First-principles data

Calculations on karrooite (MgTi2O5) (space group Cmcm, orthorhombic) with PBE yield a computed band-gap energy of 2.86 eV. In the lab, it shows a band gap of 3.4 eV (pseudobrookite).

With PBE, we obtain for PtCuAl4 (space group P4/mmm, tetragonal) a lowest q = 0 optical phonon frequency ν_opt (minus sign if imaginary) of 72.32 cm-1.

Calculations on Li2NiH4 (space group I4/mmm) with PBEsol yield a K0 of 35 GPa.

With PBEsol, we obtain for Sc5InN6 (space group P2/m, monoclinic) (under biaxial strain of +0.8% in the (001) plane) a me* of 0.26 m_e.

Calculations on a two-dimensional crystal of ZnCl2 (biaxially strained in plane by +1%) with HSE06@PBE yield a computed Eg^dir of 5.907 eV.

With LAK, we obtain for Bi (space group P6_3/mmc, hexagonal) (remark: doubtful: it includes the strain energy of another functional's geometry) a relative total energy (C2/m phase taken as zero) of 216.8 meV/atom.

Calculations on 4H-ZnS (space group P6_3mc, hexagonal) (under biaxial strain of -1.5% in the (0001) plane) with HSE06 yield a computed band-gap energy of 3.22 eV. When unstrained ZnS (4H, P63mc) is measured, the band gap is 3.85 eV.

With r2SCAN, we obtain for cubic perovskite CsMnF3 (remark: not the ground state) an average volume per atom of 16.2 A^3/atom.

With r2SCAN, we obtain for SnSi2 (space group I4_1/amd, tetragonal) (remark: doubtful) a density of states within about 0.2 eV of the Fermi energy of 0.301 states/eV per atom.

With PBEsol, we obtain for La2MoN2O2 (space group P-6m2, hexagonal) (under 2.5 GPa pressure) a density of states within about 0.2 eV of the Fermi energy of 0.272 states/eV per atom and a largest atomic spin magnetic moment of 0.850 μB.

With PBE0@PBE, we obtain for NaBrF6 (space group R-3) a computed band-gap energy of 5.62 eV.

Calculations on In2AuCl3 (space group P-3m1, trigonal) with HSEsol yield a computed band-gap energy of 1.67 eV.